{"formula": "isolated neutral Mo–In diatomic system", "case": "lowest-energy state found, with respect to the isolated atoms", "xc": "scalar-relativistic Hartree-Fock", "remark": "not checked against measurements", "E_int at R = 0.35 Å [eV]": 8222.2, "E_int at R = 0.4 Å [eV]": 5638.3, "E_int at R = 0.45 Å [eV]": 4024.0, "E_int at R = 0.5 Å [eV]": 2976.5, "E_int at R = 0.6 Å [eV]": 1716.7, "E_int at R = 0.7 Å [eV]": 1006.8}
{"formula": "amorphous InGaZnO4 of low density (4.75 g/cm³)", "case": "O atom (neighbours Zn at 1.88 Å (which has 3 O), Zn at 1.94 Å (4 O), In at 2.12 Å (4 O); 2.99 Å from the defect) at an O vacancy (charge +1; the missing O was bonded to 3 In; nearest metals In at 2.2 Å, In at 2.3 Å, In at 3.0 Å, Zn at 3.2 Å and In at 3.7 Å)", "xc": "r2SCAN meta-GGA", "remark": "not checked against measurements; a learned potential made the glass; this form is never the stable one in HSE06", "contact hyperfine parameter for O-17 [MHz]": -75.7, "principal value of A(¹⁷O) with the smallest magnitude [MHz]": -68.7, "intermediate-magnitude principal value of the ¹⁷O hyperfine tensor [MHz]": -68.8, "¹⁷O hyperfine tensor eigenvalue of greatest magnitude [MHz]": -89.6}
{"formula": "isolated neutral Mo–Ag diatomic system", "case": "lowest-energy state found, with respect to the isolated atoms", "xc": "scalar-relativistic r²SCAN", "remark": "not checked against measurements", "E_int at R = 0.7 Å [eV]": 960.9, "E_int at R = 0.8 Å [eV]": 561.0, "E_int at R = 0.9 Å [eV]": 334.2, "E_int at R = 1 Å [eV]": 205.6, "E_int at R = 1.1 Å [eV]": 130.1, "E_int at R = 1.2 Å [eV]": 84.03}
{"formula": "amorphous Al₂O₃ surface bearing 7.2 OH groups per nm²", "case": "reaction [C3H4F3S]* + MoCl5 → Cl* + [C3H4F3S]MoCl4 at a full inhibitor layer of CF3C2H4SH (bound by CF3C2H4SH + OH* → C3H4SF3* + H2O; 2.7 per nm²), lateral cell area 1.11 nm², under 10 Pa of gas", "xc": "transition-state theory on rev-vdW-DF2//r²SCAN+rVV10", "remark": "not checked against measurements; no saddle was found; one patch of a glass that a learned potential made; the products lie above the transition state; the slab has a lower form; with estimated vibrations", "log10(net TOF / s⁻¹) at 250 °C, without competing reactions": 4.1, "log10(net TOF / s⁻¹) at 400 °C, without competing reactions": 4.1, "log10(net TOF / s⁻¹) at 550 °C, without competing reactions": 4.0}
{"formula": "H2O adsorbed on GaN(0001), with OH on three in four of the top Ga atoms and H2O on the rest", "case": "not dissociated, surface concentration 0.95E14 cm-2", "xc": "rev-vdW-DF2//r²SCAN+rVV10", "remark": "not checked against measurements; the slab has an unscreened polarization field; the surface is metastable, as it has a lower form; a bond of the surface opens", "energy of adsorption, negative when adsorption is favorable [eV]": -0.75}
{"formula": "beta-Ga₂O₃", "case": "O-site C, 3-fold Ga-coordinated O site, mean distance 1.87 Å, total magnetic moment 1 μB for q = +1 and 0 μB for q = 0", "xc": "DD-r²SCAN", "remark": "one charge is never the lowest (negative U); the host also self-traps holes; such values missed their lab check", "photoluminescence linewidth at 0 K for recombination of a valence-band hole with the defect in charge state 0 [eV]": 0.57}
{"formula": "a-HfO₂/a-InGa₃Zn₂O₈ interface with a nearby oxygen vacancy", "case": "3.0 Å deep in the a-HfO₂ layer measured from interface 2, bonded to 3 Hf", "xc": "TASK", "remark": "one site in one model; one charge is only metastable; not converged with the cell's size; a lower structure may be missing; the same calculation in HSE06 missed its lab check", "(+2/+1) charge transition level above the a-InGa₃Zn₂O₈ VBM [eV]": 3.37, "(+2/0) charge transition level above the a-InGa₃Zn₂O₈ VBM [eV]": 3.24}
{"formula": "amorphous HfO₂ surface bearing 6.7 OH groups per nm²", "case": "reaction C5H13O3Si* + H2 → C5H14O3Si + H* at a full inhibitor layer of trimethoxy(propyl)silane (bound by Si(nPr)(OMe)3 + H* → SiC5H13O2* + CH4O; 2.5 per nm²), lateral cell area 1.19 nm², under 10 Pa of gas", "xc": "transition-state theory on HSE06-D3(BJ)//r²SCAN+rVV10", "remark": "r2SCAN+rVV10 missed its lab check on layers' densities and losses; one patch of a glass that a learned potential made; the reference surface relaxed to a lower form; with estimated vibrations", "Arrhenius activation energy for product desorption into the gas phase at 250 °C [eV]": 1.04, "log10 of the rate coefficient for desorption of the gaseous product in s⁻¹ at 250 °C": 11.3}